We ran PBEsol on GaBAs2 in R3m and found that its single-crystal elastic constant C33 is 227.4 GPa, its single-crystal elastic constant C44 is 58.53 GPa, its Hill-averaged Poisson ratio is 0.217, its empirical Vickers hardness estimate is 9.774 GPa, its longitudinal sound speed in the polycrystalline material is 5.801 km/s and its isotropic aggregate VS is 3.488 km/s.

We ran PBEsol on ordered Cd0.5Zn0.5S in P-4m2 (+2.4% biaxial strain in the (001) plane) and found that its single-crystal elastic constant C33 is 78.24 GPa, its single-crystal elastic constant C44 is 34.14 GPa, its E_strain is 4.458 meV per atom, its average of the two in-plane principal stresses (tension taken as positive) is 1.461 GPa, its Hill-averaged Poisson ratio is 0.336 and its longitudinal sound speed in the polycrystalline material is 4.632 km/s.

When beta-SrCN2 is calculated with PBEsol, the single-crystal elastic constant C33 is 147.7 GPa, the single-crystal elastic constant C44 is 5.79 GPa and the Hill-averaged Poisson ratio is 0.389.

When Pt5AlP in P4/mmm is calculated with PBEsol, the single-crystal elastic constant C33 is 386.6 GPa, the single-crystal elastic constant C44 is 76.55 GPa, the Hill-averaged Poisson ratio is 0.346, the longitudinal sound speed in the polycrystalline material is 4.679 km/s, the isotropic aggregate VS is 2.269 km/s and the elastic Debye temperature θD is 309.5 K.

We ran PBEsol on TiNb2N3 in P-6m2 and found that its single-crystal elastic constant C33 is 800.0 GPa, its single-crystal elastic constant C44 is 168.7 GPa, its ħω_p (directional average) is 2.758 eV, its Drude plasma frequency for light polarized in the basal plane is 3.229 eV, its c-axis unscreened plasma energy is 1.403 eV and its direction-averaged resistivity scaling figure of merit (ρ0λ) is 20.28 10⁻¹⁶ Ω m².

We ran PBEsol on ordered Hf0.25Zr0.25Ti0.5N in P4mm and found that its single-crystal elastic constant C33 is 565.0 GPa, its single-crystal elastic constant C44 is 136.0 GPa, its Hill-averaged Poisson ratio is 0.242, its longitudinal sound speed in the polycrystalline material is 7.785 km/s, its isotropic aggregate VS is 4.542 km/s and its elastic Debye temperature θD is 683.2 K.

When LiAlTe2 in I-42d is calculated with PBEsol, the single-crystal elastic constant C33 is 40.63 GPa, the single-crystal elastic constant C44 is 18.46 GPa, the maximum zone-centre phonon frequency ω_max of the modelled cell is 335.9 cm^-1, the Hill-averaged Poisson ratio is 0.319, the longitudinal sound speed in the polycrystalline material is 3.374 km/s and the isotropic aggregate VS is 1.740 km/s.

We ran PBEsol on NbMo2Pt in P42/mmc and found that its single-crystal elastic constant C33 is 467.9 GPa, its single-crystal elastic constant C44 is 59.92 GPa, its Hill-averaged Poisson ratio is 0.338, its longitudinal sound speed in the polycrystalline material is 5.577 km/s, its isotropic aggregate VS is 2.757 km/s and its elastic Debye temperature θD is 367.6 K.

We ran PBEsol on TaZr2TiN4 in P4/mmm and found that its single-crystal elastic constant C33 is 619.6 GPa, its single-crystal elastic constant C44 is 132.3 GPa, its Hill-averaged Poisson ratio is 0.259, its longitudinal sound speed in the polycrystalline material is 7.650 km/s, its isotropic aggregate VS is 4.361 km/s and its elastic Debye temperature θD is 651.2 K.

Experiment gives unstrained SiC (4H, P63mc) a Poisson's ratio of 0.14 (single crystal, 298 K). Experiment gives unstrained SiC (phase not stated) a longitudinal speed of sound of 12000 m/s (ceramic, sintered). When 2H-SiC in P6_3mc (-1.5% biaxial strain in the (0001) plane) is calculated with PBEsol, the single-crystal elastic constant C33 is 579.4 GPa, the single-crystal elastic constant C44 is 150.1 GPa, the E_strain is 9.233 meV per atom, the average of the two in-plane principal stresses (tension taken as positive) is -9.599 GPa, the Hill-averaged Poisson ratio is 0.193 and the longitudinal sound speed in the polycrystalline material is 12.28 km/s.

We ran PBEsol on Hf2RuC in P6_3/mmc and found that its single-crystal elastic constant C33 is 388.8 GPa, its single-crystal elastic constant C44 is 71.30 GPa, its Hill-averaged Poisson ratio is 0.297, its longitudinal sound speed in the polycrystalline material is 4.993 km/s, its isotropic aggregate VS is 2.684 km/s and its elastic Debye temperature θD is 363.6 K.

We ran PBEsol on SrPd2Si2 in I4/mmm and found that its single-crystal elastic constant C33 is 153.2 GPa, its single-crystal elastic constant C44 is 60.05 GPa, its Hill-averaged Poisson ratio is 0.300, its longitudinal sound speed in the polycrystalline material is 5.037 km/s, its isotropic aggregate VS is 2.692 km/s and its elastic Debye temperature θD is 340.8 K.

When TiSiC2 in P-4m2 is calculated with LDA, the single-crystal elastic constant C33 is 317.1 GPa, the single-crystal elastic constant C44 is 65.40 GPa, the Hill-averaged Poisson ratio is 0.335, the longitudinal sound speed in the polycrystalline material is 9.049 km/s, the isotropic aggregate VS is 4.507 km/s and the elastic Debye temperature θD is 669.2 K.

When ordered Sc0.5In0.5N in P3m1 is calculated with PBEsol, the single-crystal elastic constant C33 is 158.8 GPa, the single-crystal elastic constant C44 is 48.72 GPa, the Hill-averaged Poisson ratio is 0.348, the longitudinal sound speed in the polycrystalline material is 6.188 km/s, the isotropic aggregate VS is 2.988 km/s and the elastic Debye temperature θD is 407.7 K.

When Na2PtH4 in I4/mmm (+2% biaxial strain in the (001) plane) is calculated with PBEsol, the single-crystal elastic constant C33 is 44.67 GPa, the single-crystal elastic constant C44 is 9.27 GPa, the E_strain is 1.387 meV per atom, the average of the two in-plane principal stresses (tension taken as positive) is 1.027 GPa, the Hill-averaged Poisson ratio is 0.261 and the longitudinal sound speed in the polycrystalline material is 2.967 km/s.

When α-BeSO4 is calculated with PBEsol, the single-crystal elastic constant C33 is 92.87 GPa, the single-crystal elastic constant C44 is 34.03 GPa, the Hill-averaged Poisson ratio is 0.116, the longitudinal sound speed in the polycrystalline material is 5.571 km/s, the isotropic aggregate VS is 3.671 km/s and the elastic Debye temperature θD is 525.0 K.

We ran PBE on ZrIrSi3 in I4mm and found that its single-crystal elastic constant C33 is 264.0 GPa, its single-crystal elastic constant C44 is 24.15 GPa, its Hill-averaged Poisson ratio is 0.395, its longitudinal sound speed in the polycrystalline material is 5.075 km/s, its isotropic aggregate VS is 2.112 km/s and its elastic Debye temperature θD is 280.9 K.

In experiments on LiAlO2 (phase not stated), the Debye temperature is 676 K (calorimetric, low-temperature heat capacity). We ran PBEsol on alpha-LiAlO2 in R-3m and found that its single-crystal elastic constant C33 is 258.7 GPa, its single-crystal elastic constant C44 is 67.48 GPa, its Hill-averaged Poisson ratio is 0.205, its longitudinal sound speed in the polycrystalline material is 9.316 km/s, its isotropic aggregate VS is 5.673 km/s and its elastic Debye temperature θD is 931.0 K.

When defect chalcopyrite CdIn2Se4 in I-4 is calculated with PBEsol, the single-crystal elastic constant C33 is 43.06 GPa, the single-crystal elastic constant C44 is 22.82 GPa, the Hill-averaged Poisson ratio is 0.274, the longitudinal sound speed in the polycrystalline material is 2.999 km/s, the isotropic aggregate VS is 1.672 km/s and the elastic Debye temperature θD is 182.1 K.

When NiCuAl3 in P3m1 is calculated with PBEsol, the single-crystal elastic constant C33 is 294.2 GPa, the single-crystal elastic constant C44 is 87.03 GPa, the ħω_p (directional average) is 5.660 eV, the Drude plasma frequency for light polarized in the basal plane is 5.954 eV, the c-axis unscreened plasma energy is 5.022 eV and the direction-averaged resistivity scaling figure of merit (ρ0λ) is 14.46 10⁻¹⁶ Ω m².

When MgGeN2 in P3m1 (-0.75% biaxial strain in the (0001) plane) is calculated with PBEsol, the single-crystal elastic constant C33 is 287.8 GPa, the single-crystal elastic constant C44 is 51.97 GPa, the E_strain is 1.397 meV per atom, the average of the two in-plane principal stresses (tension taken as positive) is -2.459 GPa, the Hill-averaged Poisson ratio is 0.286 and the longitudinal sound speed in the polycrystalline material is 7.408 km/s.

We ran PBEsol on ordered GaP0.75As0.25 in P-4m2 and found that its single-crystal elastic constant C33 is 128.6 GPa, its single-crystal elastic constant C44 is 63.95 GPa, its Hill-averaged Poisson ratio is 0.243, its empirical Vickers hardness estimate is 7.634 GPa, its longitudinal sound speed in the polycrystalline material is 5.763 km/s and its isotropic aggregate VS is 3.359 km/s.

We ran PBEsol on TiMoAlC in P6_3mc and found that its single-crystal elastic constant C33 is 314.2 GPa, its single-crystal elastic constant C44 is 141.3 GPa, its Hill-averaged Poisson ratio is 0.205, its longitudinal sound speed in the polycrystalline material is 7.777 km/s, its isotropic aggregate VS is 4.736 km/s and its elastic Debye temperature θD is 659.3 K.

We ran PBEsol on KLaO2 in R-3m and found that its single-crystal elastic constant C33 is 94.86 GPa, its single-crystal elastic constant C44 is 24.80 GPa, its Hill-averaged Poisson ratio is 0.274, its longitudinal sound speed in the polycrystalline material is 5.055 km/s, its isotropic aggregate VS is 2.822 km/s and its elastic Debye temperature θD is 355.6 K.